{"formula": "subsurface F interstitial in Si-terminated h-MoSi₂(101̄1)", "case": "the most weakly bound atom of an adsorbed layer of 5.6 F atoms/nm² (4 per cell), with the others left on the surface, most stable site up to 2.15 Å deep", "xc": "r2SCAN+rVV10 on rescaled rev-vdW-DF2 geometries", "remark": "the same calculation in rev-vdW-DF2 missed its lab check on pure metals; metastable, as a structure with a displaced host atom lies lower", "energy referenced to fluorine adsorbed on the surface [eV]": 4.89}